Relaxed structures from a DFT study of interstitial H in amorphous In-La oxide (In:La = 5:1)

They can include metastable forms and reference structures, such as a clean host or a free molecule. Learned potentials proposed many of the starting structures, and made any amorphous part.

A periodic cell (HIn50La10O90, charge +1), relaxed in r2SCAN:
151
Lattice="12.7998 0 0 0 12.7998 0 0 0 12.7998" pbc="T T T"
O 11.694 3.484 0.071
La 1.619 2.967 0.232
In 1.541 6.631 0.316
In 11.134 1.483 0.6
In 1.014 12.014 0.692
In 8.088 0.523 0.893
O 9.427 6.042 0.914
O 4.591 9.041 1.01
O 9.999 12.213 1.095
O 3.167 5.55 1.242
O 6.398 1.81 1.305
In 11.089 4.884 1.422
In 4.709 6.931 1.435
In 6.394 10.102 1.368
O 0.159 0.979 1.484
O 3.603 2.382 1.469
O 12.731 6.17 1.712
In 4.608 0.491 1.782
O 9.436 2.082 1.773
O 6.731 6.309 1.924
O 10.56 8.522 1.889
O 2.896 12.011 1.885
O 6.712 12.099 1.898
O 2.097 8.046 2.054
In 12.669 8.429 2.17
La 7.414 3.717 2.287
In 3.023 9.932 2.262
O 0.602 10.476 2.264
In 9.858 10.494 2.336
O 0.937 3.624 2.444
O 7.977 9.421 2.49
In 3.197 4.102 2.799
La 8.832 7.21 3.12
H 2.089 12.358 3.14
O 5.294 4.099 3.28
In 0.851 1.724 3.354
O 10.824 4.92 3.441
O 4.986 10.457 3.352
O 4.644 7.415 3.627
In 0.202 5.31 3.708
O 9.231 12.187 3.738
In 9.78 1.44 3.79
O 4.921 0.32 3.92
In 6.985 12.38 3.983
O 1.641 12.611 4.025
O 0.221 7.539 4.139
O 11.153 10.079 4.077
O 11.798 1.482 4.185
O 2.705 2.503 4.2
O 7.969 5.014 4.189
In 2.496 7.486 4.192
O 7.639 1.636 4.253
O 2.291 5.385 4.254
In 5.986 5.892 4.361
O 2.456 9.876 4.405
In 0.333 10.964 4.459
In 5.932 9.156 4.646
In 3.793 11.61 4.866
La 5.114 2.429 5.11
O 7.151 7.599 5.1
O 9.912 7.205 5.217
O 7.421 10.73 5.188
In 9.788 11.14 5.498
O 12.704 4.298 5.551
In 11.662 8.391 5.559
La 9.913 4.813 5.678
O 9.873 2.291 5.862
In 1.892 3.299 5.903
O 5.052 4.921 5.947
O 11.749 12.023 5.976
In 11.688 1.266 6.327
O 2.847 7.571 6.269
O 0.397 9.798 6.312
O 4.862 9.978 6.33
O 6.168 0.365 6.57
In 8.066 1.502 6.565
O 2.715 11.703 6.618
In 2.466 9.588 6.75
O 3.555 2.01 6.796
O 10.197 9.544 6.755
O 0.757 1.83 6.875
O 6.702 2.971 6.904
In 8.65 7.945 6.854
O 8.895 12.397 7.03
In 3.701 5.912 7.215
O 12.075 7.182 7.185
In 6.924 11.313 7.203
O 2.043 4.668 7.418
In 0.03 5.286 7.408
O 8.409 5.837 7.44
In 6.535 4.886 7.638
In 2.172 0.551 7.713
O 7.286 9.314 7.8
O 10.933 4.528 7.897
O 5.516 6.737 7.949
In 5.224 8.781 8.071
La 11.967 10.938 8.155
O 11.164 0.874 8.498
La 5.234 1.747 8.557
O 3.151 9.064 8.708
O 4.776 4.042 8.754
O 8.585 2.031 8.916
O 9.545 7.884 8.911
In 10.622 2.851 9.009
O 0.876 12.298 9.087
In 9.123 0.023 9.222
In 11.588 7.534 9.171
O 7.23 11.847 9.268
O 0.401 6.03 9.389
O 3.331 6.16 9.447
O 3.032 1.407 9.452
In 1.877 7.589 9.58
O 0.176 9.051 9.598
In 9.027 5.981 9.677
La 2.492 3.913 9.751
O 7.109 5.043 9.838
O 10.153 11.119 9.766
O 12.643 3 9.951
In 5.312 6.244 10.145
O 5.792 8.405 10.057
O 4.533 11.609 10.131
In 12.693 0.866 10.308
La 8.042 9.426 10.324
O 9.743 4.082 10.513
In 7.825 3.183 10.692
O 6.239 1.849 10.764
O 10.957 6.507 10.937
In 12.041 4.728 11.043
In 3.026 12.72 11.011
In 6.256 12.384 11.136
O 10.934 0.849 11.437
O 8.386 7.243 11.374
La 4.258 9.53 11.389
O 3.565 3.409 11.625
O 2.239 8.041 11.607
In 0.653 9.594 11.617
O 8.29 0.015 11.694
O 1.364 0.857 11.863
O 1.149 4.977 11.857
In 10.313 11.557 11.866
O 6.457 10.427 12.092
O 2.295 10.896 12.092
O 12.369 11.277 12.116
O 5.4 6.599 12.201
O 9.548 9.647 12.174
O 4.64 0.386 12.437
In 5.179 2.593 12.51
O 7.136 3.95 12.598
In 10.341 7.783 12.602
In 7.387 6.05 12.689
O 12.537 8.146 12.79

A periodic cell (HIn50La10O90, charge +1), relaxed in HSE06:
151
Lattice="12.7998 0 0 0 12.7998 0 0 0 12.7998" pbc="T T T"
O 12.566 8.135 0.001
O 11.666 3.512 0.075
La 1.623 2.952 0.232
In 1.567 6.631 0.328
In 11.132 1.508 0.601
In 1.004 12.004 0.709
In 8.086 0.505 0.901
O 9.465 6.087 0.9
O 4.615 9.052 1.018
O 9.962 12.161 1.094
O 6.39 1.802 1.3
O 3.196 5.576 1.251
In 11.111 4.922 1.426
In 4.744 6.939 1.431
In 6.414 10.108 1.367
O 0.148 0.982 1.478
O 3.595 2.379 1.478
O 12.761 6.176 1.717
In 4.591 0.496 1.8
O 9.431 2.042 1.784
O 6.756 6.284 1.904
O 10.578 8.542 1.887
O 2.897 12 1.888
O 6.709 12.098 1.913
O 2.113 8.073 2.064
In 12.685 8.438 2.172
La 7.378 3.707 2.277
In 3.05 9.94 2.285
O 0.596 10.478 2.288
O 0.943 3.619 2.428
In 9.869 10.491 2.368
O 7.992 9.414 2.472
In 3.197 4.105 2.795
La 8.839 7.21 3.109
H 2.059 12.36 3.169
O 5.292 4.085 3.298
In 0.826 1.739 3.353
O 10.849 4.94 3.437
O 4.999 10.443 3.369
O 4.672 7.402 3.613
In 0.22 5.318 3.705
In 9.769 1.424 3.801
O 9.235 12.181 3.763
O 4.916 0.306 3.94
In 6.986 12.376 3.983
O 1.588 12.628 4.019
O 0.222 7.553 4.135
O 11.153 10.091 4.096
O 11.782 1.504 4.196
O 2.68 2.531 4.211
O 7.979 5.016 4.154
O 2.296 5.408 4.207
In 2.516 7.482 4.169
O 7.629 1.613 4.266
In 6 5.885 4.362
O 2.472 9.894 4.41
In 0.332 10.961 4.459
In 5.947 9.152 4.656
In 3.831 11.579 4.9
La 5.09 2.421 5.12
O 7.166 7.6 5.074
O 9.917 7.196 5.217
O 7.403 10.745 5.195
O 12.736 4.32 5.545
In 9.802 11.148 5.516
In 11.661 8.386 5.559
La 9.909 4.812 5.653
O 9.853 2.288 5.859
In 1.876 3.272 5.931
O 5.06 4.942 5.947
O 11.737 12.03 6.004
O 2.862 7.563 6.237
In 11.669 1.267 6.336
O 0.394 9.805 6.299
O 4.859 9.955 6.32
O 6.167 0.356 6.625
In 8.048 1.507 6.567
O 2.724 11.685 6.624
O 10.187 9.537 6.743
In 2.451 9.567 6.728
O 3.539 1.977 6.782
In 8.654 7.932 6.848
O 0.744 1.805 6.87
O 6.679 2.965 6.897
O 8.89 12.408 7.031
In 3.696 5.914 7.211
O 12.098 7.203 7.197
In 6.955 11.312 7.217
O 2.042 4.671 7.415
In 0.035 5.305 7.396
O 8.383 5.827 7.428
In 6.507 4.877 7.642
In 2.155 0.529 7.705
O 10.946 4.522 7.841
O 7.277 9.3 7.784
O 5.496 6.739 7.963
In 5.211 8.782 8.061
La 11.972 10.925 8.158
O 11.141 0.929 8.5
La 5.21 1.738 8.545
O 4.731 4.001 8.71
O 3.131 9.037 8.672
O 8.571 2.027 8.922
O 9.553 7.862 8.897
In 10.596 2.891 8.992
O 0.816 12.322 9.061
In 9.129 0.032 9.216
In 11.592 7.526 9.179
O 7.264 11.806 9.286
O 3.017 1.383 9.437
O 0.415 6.041 9.383
O 3.347 6.154 9.467
In 1.89 7.585 9.599
O 0.169 9.041 9.62
La 2.53 3.921 9.75
In 8.992 5.984 9.659
O 7.061 5.047 9.82
O 10.184 11.16 9.765
O 12.609 3.024 9.956
O 5.761 8.45 10.05
In 5.322 6.312 10.156
O 4.535 11.624 10.168
In 12.68 0.902 10.29
La 8.042 9.413 10.31
O 9.691 4.104 10.467
O 6.225 1.846 10.749
In 7.79 3.195 10.67
O 10.971 6.5 10.94
In 12.072 4.746 11.049
In 3.034 12.747 11.035
In 6.272 12.38 11.135
O 8.358 7.218 11.334
La 4.26 9.571 11.418
O 10.965 0.82 11.472
O 3.556 3.362 11.632
O 2.255 8.05 11.612
In 0.661 9.589 11.625
O 8.28 0.03 11.71
O 1.349 0.863 11.848
O 1.166 4.974 11.875
In 10.328 11.542 11.874
O 9.586 9.608 12.08
O 6.472 10.428 12.098
O 2.284 10.914 12.077
O 5.429 6.604 12.205
O 12.359 11.221 12.194
O 4.646 0.38 12.456
In 5.176 2.558 12.501
O 7.153 3.946 12.594
In 10.379 7.79 12.599
In 7.409 6.038 12.681

A periodic cell (HIn50La10O90, charge +1), relaxed in r2SCAN:
151
Lattice="12.7998 0 0 0 12.7998 0 0 0 12.7998" pbc="T T T"
O 12.579 8.123 0.025
O 11.684 3.496 0.097
La 1.602 2.946 0.241
H 2.856 11.149 0.183
In 1.542 6.651 0.313
In 11.083 1.514 0.61
In 8.086 0.54 0.863
O 9.439 6.034 0.928
O 4.712 8.921 0.903
In 0.865 12.005 0.941
O 10.04 12.243 1.077
O 6.365 1.826 1.283
O 3.13 5.579 1.291
In 6.53 10.039 1.309
In 11.114 4.913 1.442
In 4.77 6.836 1.384
O 0.118 1.054 1.481
O 3.557 2.34 1.463
In 4.592 0.459 1.696
O 12.775 6.172 1.744
O 2.974 11.744 1.656
O 9.385 2.079 1.794
O 6.706 12.1 1.779
O 6.769 6.278 1.906
O 10.609 8.474 1.897
O 2.082 8.165 2.088
In 12.692 8.428 2.212
La 7.408 3.722 2.268
In 9.995 10.499 2.328
O 0.096 10.587 2.334
O 8.134 9.417 2.406
In 3.411 9.789 2.38
O 0.93 3.626 2.476
In 3.176 4.065 2.805
La 8.875 7.231 3.149
O 5.331 10.378 3.19
O 5.275 4.108 3.254
In 0.791 1.732 3.384
O 10.821 4.994 3.453
O 4.616 7.422 3.589
In 0.194 5.312 3.735
O 9.188 12.118 3.716
O 4.842 0.282 3.824
In 9.684 1.361 3.804
In 6.891 12.224 3.884
O 1.362 12.665 4.075
O 11.696 1.544 4.164
O 2.709 2.454 4.207
O 7.956 4.983 4.196
In 2.491 7.441 4.19
O 0.254 7.533 4.177
O 10.996 9.992 4.192
O 7.546 1.507 4.269
O 2.293 5.336 4.302
In 5.985 5.896 4.345
O 2.69 9.976 4.379
In 0.083 11.087 4.467
In 3.249 12.043 4.63
In 5.878 9.157 4.739
La 5.127 2.412 5.087
O 7.147 7.596 5.076
O 7.397 10.718 5.242
O 9.957 7.188 5.279
In 9.644 11.075 5.547
O 12.678 4.316 5.575
In 11.7 8.406 5.61
La 9.899 4.775 5.671
O 9.798 2.274 5.874
In 1.897 3.33 5.886
O 5.048 4.905 5.925
O 11.592 12.047 5.984
O 2.903 7.618 6.234
O 0.481 9.888 6.233
In 11.651 1.29 6.299
O 4.932 9.93 6.471
In 8.005 1.443 6.556
O 2.802 11.808 6.626
O 6.096 0.391 6.674
In 2.622 9.689 6.665
O 0.732 1.852 6.835
O 3.551 2.075 6.788
O 10.243 9.542 6.847
O 6.691 2.968 6.893
In 8.687 7.936 6.877
O 8.819 12.365 7.063
In 3.702 5.926 7.184
O 12.243 7.279 7.25
In 6.788 11.295 7.236
O 2.046 4.686 7.42
In 0.032 5.318 7.421
O 8.436 5.831 7.421
In 6.578 4.882 7.598
In 2.151 0.613 7.714
O 7.345 9.296 7.829
O 10.936 4.565 7.922
O 5.535 6.682 7.925
In 5.286 8.697 8.113
La 12.001 10.956 8.128
O 11.193 0.872 8.487
La 5.214 1.803 8.561
O 3.188 9.091 8.691
O 4.814 4.123 8.834
O 8.616 2.016 8.928
O 9.587 7.84 8.922
In 10.655 2.842 8.991
O 0.932 12.313 9.126
In 11.621 7.547 9.216
In 9.122 12.796 9.203
O 7.242 11.779 9.294
O 3.004 1.492 9.44
O 0.427 6.031 9.418
O 3.32 6.206 9.419
In 1.883 7.648 9.527
O 0.184 9.089 9.639
In 9.075 5.948 9.677
La 2.446 3.986 9.78
O 7.192 4.986 9.814
O 10.216 11.137 9.768
O 12.676 3.002 9.962
In 5.313 6.065 10.111
O 5.871 8.278 10.073
O 4.517 11.605 10.132
In 12.725 0.873 10.335
La 8.11 9.411 10.299
O 9.809 4.059 10.525
O 6.249 1.844 10.744
In 7.882 3.133 10.686
O 10.99 6.512 10.972
In 3.031 12.788 10.953
In 12.032 4.713 11.062
In 6.268 12.374 11.117
La 4.357 9.446 11.296
O 10.968 0.848 11.449
O 8.435 7.24 11.385
O 3.567 3.44 11.633
O 2.247 8.087 11.588
O 8.308 0.04 11.668
In 0.658 9.571 11.66
O 1.387 0.833 11.9
O 1.144 4.979 11.882
In 10.374 11.57 11.862
O 6.498 10.4 12.036
O 9.639 9.651 12.145
O 2.408 10.918 12.107
O 5.422 6.418 12.164
O 12.462 11.282 12.155
O 4.635 0.407 12.381
In 5.192 2.609 12.476
O 7.207 3.912 12.582
In 10.355 7.772 12.628
In 7.44 6.014 12.659

A periodic cell (HIn50La10O90, charge +1), relaxed in HSE06:
151
Lattice="12.7998 0 0 0 12.7998 0 0 0 12.7998" pbc="T T T"
O 12.623 8.112 0.05
O 11.659 3.489 0.096
H 2.764 11.187 0.087
La 1.615 2.928 0.238
In 1.549 6.639 0.316
In 11.109 1.493 0.596
In 8.101 0.53 0.86
O 9.466 6.045 0.933
O 4.759 8.894 0.879
O 10.027 12.187 1.07
O 6.358 1.826 1.276
O 3.134 5.577 1.296
In 6.557 10.047 1.303
In 0.835 11.917 1.323
In 4.791 6.805 1.352
O 0.15 1.049 1.461
O 3.546 2.324 1.472
In 11.114 4.899 1.452
O 2.963 11.65 1.621
In 4.595 0.462 1.687
O 9.4 2.034 1.798
O 12.777 6.144 1.751
O 6.717 12.108 1.785
O 6.779 6.238 1.881
O 10.61 8.463 1.904
O 2.076 8.159 2.111
In 12.682 8.351 2.239
La 7.38 3.715 2.26
O 8.159 9.407 2.368
In 3.481 9.714 2.376
In 10.013 10.485 2.379
O 0.914 3.617 2.481
O 12.771 10.477 2.506
In 3.166 4.046 2.801
La 8.851 7.237 3.14
O 5.382 10.339 3.169
O 5.263 4.086 3.268
In 0.757 1.751 3.401
O 10.831 4.949 3.458
O 4.604 7.388 3.543
In 0.188 5.288 3.744
O 9.188 12.109 3.745
O 4.812 0.255 3.804
In 9.665 1.344 3.812
O 1.307 12.57 3.832
In 6.892 12.222 3.878
O 11.68 1.477 4.17
O 2.667 2.436 4.207
O 7.944 4.995 4.168
In 2.498 7.399 4.179
O 0.241 7.492 4.2
O 7.526 1.478 4.289
O 2.287 5.307 4.29
In 5.971 5.898 4.337
O 10.907 9.971 4.271
O 2.786 9.949 4.367
In 3.183 12.03 4.542
In 0.005 11.088 4.557
In 5.88 9.183 4.772
O 7.126 7.608 5.037
La 5.115 2.402 5.084
O 9.936 7.182 5.282
O 7.373 10.754 5.271
O 12.689 4.338 5.598
La 9.872 4.787 5.65
In 11.678 8.385 5.624
In 9.612 11.073 5.597
O 9.781 2.276 5.859
In 1.894 3.35 5.887
O 5.044 4.932 5.925
O 11.572 12.043 6.036
O 2.922 7.602 6.208
O 0.488 9.863 6.221
In 11.625 1.291 6.313
O 4.934 9.927 6.497
O 2.719 11.813 6.522
In 7.995 1.451 6.576
In 2.647 9.678 6.625
O 0.751 1.788 6.697
O 3.556 2.092 6.75
O 6.104 0.399 6.753
O 6.686 2.987 6.865
In 8.698 7.932 6.901
O 10.231 9.537 6.882
O 8.82 12.387 7.093
In 3.694 5.923 7.204
O 12.234 7.314 7.286
In 6.81 11.31 7.282
O 2.031 4.689 7.432
In 0.027 5.356 7.432
O 8.404 5.846 7.414
In 6.557 4.895 7.589
In 2.158 0.613 7.66
O 7.344 9.29 7.828
O 10.91 4.622 7.866
O 5.517 6.691 7.943
In 5.285 8.699 8.126
La 12.027 10.915 8.148
O 11.17 0.975 8.47
La 5.199 1.848 8.546
O 3.174 9.09 8.66
O 4.785 4.152 8.805
O 8.598 2.019 8.933
In 10.597 2.926 8.936
O 9.6 7.827 8.942
O 0.861 12.367 9.029
In 9.149 0.019 9.246
In 11.633 7.556 9.261
O 7.316 11.727 9.334
O 3.017 1.494 9.36
O 0.445 6.077 9.422
O 3.314 6.214 9.442
In 1.901 7.675 9.569
In 9.046 5.962 9.685
O 0.181 9.105 9.72
La 2.454 4.004 9.798
O 7.172 4.988 9.804
O 10.305 11.208 9.794
O 12.614 3.092 9.873
In 5.31 6.088 10.111
O 5.858 8.307 10.083
O 4.552 11.678 10.123
In 12.711 0.979 10.228
La 8.127 9.409 10.303
O 9.774 4.084 10.498
O 6.218 1.872 10.719
In 7.864 3.136 10.681
In 3.044 0.055 10.939
O 11.004 6.503 10.995
In 12.034 4.716 11.077
In 6.293 12.406 11.103
La 4.387 9.518 11.304
O 8.431 7.233 11.39
O 11.04 0.787 11.465
O 3.582 3.435 11.63
O 2.291 8.104 11.619
O 8.287 0.152 11.661
O 1.402 1.049 11.689
In 0.715 9.595 11.725
O 1.143 4.968 11.887
In 10.521 11.525 11.896
O 9.742 9.618 12.038
O 6.53 10.431 12.041
O 2.451 10.959 11.967
O 5.451 6.357 12.158
O 4.634 0.415 12.391
O 12.551 11.238 12.441
In 5.197 2.599 12.467
O 7.245 3.897 12.587
In 10.388 7.763 12.64
In 7.465 5.99 12.653

A periodic cell (HIn50La10O90, charge +1), relaxed in r2SCAN:
151
Lattice="12.7998 0 0 0 12.7998 0 0 0 12.7998" pbc="T T T"
O 11.685 3.481 0.078
La 1.632 2.948 0.212
In 1.554 6.598 0.28
In 11.074 1.505 0.581
In 0.947 12.075 0.742
In 8.097 0.482 0.888
O 9.425 5.999 0.918
O 4.588 9.027 1.046
O 10.037 12.199 1.087
O 6.418 1.802 1.249
O 3.188 5.549 1.239
O 0.11 1.036 1.448
O 3.645 2.427 1.409
In 11.107 4.879 1.436
In 4.747 6.91 1.444
In 6.438 10.037 1.37
In 4.66 0.537 1.734
O 12.755 6.15 1.691
O 9.391 2.057 1.78
O 6.761 6.265 1.905
O 10.569 8.478 1.883
In 2.763 9.982 1.869
O 6.712 12.071 1.859
O 2.046 8.023 1.971
O 2.956 12.101 2.077
La 7.416 3.71 2.24
In 12.647 8.381 2.161
O 0.52 10.493 2.281
In 9.831 10.464 2.305
O 0.954 3.64 2.432
O 8.031 9.348 2.457
In 3.215 4.083 2.794
La 8.906 7.161 3.153
In 0.753 1.764 3.337
O 5.314 4.063 3.281
O 10.85 5.028 3.448
O 5.425 10.377 3.386
O 4.736 7.39 3.627
H 4.454 10.19 3.585
In 0.248 5.348 3.702
O 9.159 12.129 3.721
In 9.672 1.375 3.817
O 4.912 0.337 3.871
In 6.894 12.264 3.984
In 2.586 7.542 4.081
O 0.284 7.564 4.12
O 2.964 9.943 4.087
O 11.022 10.037 4.083
O 11.666 1.628 4.156
O 2.705 2.453 4.179
O 8.006 4.958 4.169
O 2.342 5.422 4.218
O 7.577 1.547 4.302
In 6.031 5.844 4.349
O 1.185 12.785 4.287
In 0.03 11.112 4.406
In 3.134 12.127 4.355
In 6.026 9.075 4.863
La 5.152 2.412 5.125
O 7.254 7.506 5.142
O 10.02 7.163 5.283
O 7.465 10.698 5.279
O 12.728 4.327 5.533
In 9.654 11.081 5.541
In 11.756 8.4 5.572
La 9.939 4.748 5.668
O 9.832 2.265 5.932
In 1.906 3.292 5.887
O 5.07 4.915 5.948
O 11.563 12.039 5.981
O 2.941 7.69 6.138
O 0.548 9.905 6.11
In 11.696 1.275 6.289
O 2.874 11.831 6.433
O 4.991 9.92 6.497
In 8.042 1.456 6.622
In 2.693 9.745 6.585
O 6.146 0.391 6.685
O 3.551 2.096 6.812
O 10.29 9.521 6.786
O 0.739 1.873 6.916
O 6.712 2.983 6.923
In 8.739 7.91 6.898
In 3.703 6.008 7.112
O 8.829 12.344 7.099
O 12.309 7.312 7.246
In 6.821 11.286 7.261
O 2.083 4.724 7.353
In 0.062 5.333 7.381
O 8.467 5.802 7.454
In 2.189 0.547 7.65
In 6.572 4.899 7.631
O 10.988 4.538 7.897
O 5.531 6.707 7.935
O 7.37 9.275 7.852
La 11.986 10.912 8.116
In 5.276 8.728 8.175
O 11.19 0.842 8.498
La 5.237 1.797 8.576
O 3.156 9.097 8.627
O 8.609 1.997 8.93
O 4.847 4.099 8.889
O 9.61 7.849 8.932
In 10.663 2.822 8.97
O 0.919 12.272 9.042
In 11.639 7.519 9.215
In 9.112 12.779 9.237
O 7.198 11.783 9.323
O 3.039 1.387 9.415
O 0.431 5.999 9.399
O 3.31 6.194 9.363
In 1.879 7.648 9.484
O 0.181 9.075 9.634
La 2.457 3.953 9.7
In 9.078 5.949 9.685
O 7.178 5.027 9.85
O 10.188 11.095 9.758
O 12.685 2.954 9.968
In 5.279 6.093 10.127
O 5.827 8.305 10.118
O 4.468 11.496 10.232
In 12.708 0.813 10.283
La 8.076 9.402 10.332
O 9.797 4.036 10.497
In 7.863 3.152 10.675
O 6.268 1.817 10.762
In 12.04 4.682 11.038
O 10.979 6.471 10.954
In 3.07 12.763 10.994
In 6.256 12.337 11.164
O 10.953 0.834 11.427
O 8.433 7.236 11.391
La 4.291 9.42 11.421
O 2.232 8.011 11.549
O 3.54 3.366 11.559
In 0.665 9.562 11.665
O 8.308 12.771 11.689
O 1.158 4.936 11.848
O 1.399 0.764 11.87
In 10.355 11.542 11.856
O 12.432 11.304 12.046
O 6.47 10.374 12.098
O 5.385 6.55 12.185
O 9.586 9.644 12.197
O 4.647 0.396 12.406
In 5.193 2.628 12.461
O 2.304 10.694 12.546
O 7.13 3.941 12.56
In 10.335 7.75 12.606
In 7.39 6.042 12.662
O 12.526 8.117 12.785

A periodic cell (HIn50La10O90, charge +1), relaxed in HSE06:
151
Lattice="12.7998 0 0 0 12.7998 0 0 0 12.7998" pbc="T T T"
O 12.534 8.08 0
O 11.658 3.489 0.09
La 1.629 2.921 0.223
In 1.563 6.586 0.294
In 11.078 1.504 0.59
In 0.937 12.05 0.749
In 8.096 0.474 0.9
O 9.455 6.029 0.913
O 4.603 9.021 1.043
O 10.01 12.158 1.083
O 3.204 5.551 1.232
O 6.418 1.804 1.26
O 0.113 1.022 1.445
O 3.646 2.43 1.413
In 11.113 4.896 1.444
In 4.767 6.901 1.426
In 6.44 10.046 1.378
O 12.768 6.136 1.701
In 4.66 0.551 1.751
O 9.391 2.026 1.791
O 6.776 6.239 1.873
O 10.577 8.502 1.879
In 2.76 9.969 1.879
O 6.716 12.074 1.878
O 2.041 8.017 1.98
O 2.991 12.083 2.077
La 7.39 3.714 2.238
In 12.65 8.377 2.169
O 0.529 10.48 2.308
In 9.839 10.47 2.34
O 0.959 3.616 2.425
O 8.046 9.352 2.432
In 3.215 4.083 2.79
La 8.893 7.171 3.134
In 0.743 1.759 3.345
O 5.314 4.051 3.298
O 5.448 10.346 3.396
O 10.863 5.006 3.45
O 4.733 7.346 3.587
H 4.481 10.163 3.578
In 0.256 5.344 3.699
O 9.166 12.136 3.744
In 9.667 1.376 3.831
O 4.913 0.331 3.889
In 6.902 12.276 3.984
O 8.004 4.976 4.143
In 2.605 7.522 4.061
O 0.27 7.56 4.119
O 2.991 9.933 4.08
O 11.023 10.06 4.1
O 11.662 1.604 4.168
O 2.694 2.477 4.186
O 2.337 5.426 4.185
O 1.194 12.765 4.241
O 7.571 1.534 4.328
In 6.029 5.848 4.349
In 3.136 12.104 4.339
In 0.031 11.113 4.423
In 6.057 9.107 4.905
La 5.138 2.411 5.128
O 7.248 7.52 5.117
O 10.005 7.173 5.265
O 7.461 10.737 5.297
O 12.752 4.348 5.532
La 9.937 4.768 5.649
In 11.748 8.395 5.566
In 9.664 11.099 5.56
O 9.818 2.276 5.921
In 1.899 3.288 5.898
O 5.075 4.942 5.954
O 11.57 12.038 6.012
O 2.959 7.681 6.112
O 0.545 9.892 6.103
In 11.675 1.274 6.301
O 2.846 11.816 6.411
O 4.996 9.923 6.512
In 8.028 1.479 6.629
In 2.691 9.73 6.562
O 6.148 0.407 6.762
O 3.547 2.088 6.793
O 10.281 9.521 6.774
O 0.737 1.847 6.868
O 6.694 2.999 6.921
In 8.749 7.909 6.899
In 3.7 6.012 7.118
O 8.825 12.37 7.097
O 12.273 7.306 7.245
In 6.837 11.301 7.284
O 2.084 4.724 7.357
In 0.067 5.346 7.375
O 8.454 5.81 7.441
In 2.178 0.538 7.622
In 6.563 4.915 7.626
O 7.363 9.268 7.838
O 10.997 4.535 7.851
O 5.519 6.719 7.948
La 12.001 10.89 8.12
In 5.264 8.736 8.182
O 11.171 0.904 8.493
La 5.211 1.842 8.568
O 3.138 9.086 8.594
O 8.602 1.997 8.935
O 4.824 4.121 8.887
O 9.617 7.836 8.93
In 10.643 2.861 8.955
O 0.858 12.307 8.991
In 11.643 7.508 9.221
In 9.122 12.789 9.221
O 7.235 11.742 9.347
O 3.018 1.392 9.374
O 0.447 6.015 9.388
O 3.311 6.206 9.373
In 1.888 7.66 9.504
La 2.463 3.995 9.72
In 9.064 5.955 9.682
O 0.175 9.061 9.658
O 10.223 11.144 9.748
O 7.165 5.032 9.83
O 12.666 2.978 9.969
In 5.284 6.13 10.118
O 5.79 8.341 10.127
In 12.701 0.845 10.256
La 8.068 9.386 10.322
O 4.455 11.533 10.277
O 9.77 4.049 10.471
O 6.256 1.823 10.743
In 7.843 3.159 10.653
O 10.988 6.456 10.949
In 3.115 0.073 11.005
In 12.047 4.68 11.059
In 6.277 12.338 11.163
O 8.422 7.214 11.376
O 10.994 0.807 11.459
La 4.28 9.473 11.451
O 3.513 3.257 11.551
O 2.241 8.009 11.558
In 0.66 9.532 11.693
O 8.301 12.795 11.709
O 1.39 0.742 11.855
O 1.164 4.918 11.861
In 10.365 11.529 11.855
O 9.621 9.609 12.092
O 6.472 10.383 12.11
O 12.419 11.243 12.11
O 5.401 6.506 12.174
O 4.678 0.406 12.426
In 5.201 2.614 12.46
O 7.14 3.926 12.552
In 7.4 6.021 12.648
In 10.347 7.749 12.601
O 2.282 10.646 12.6
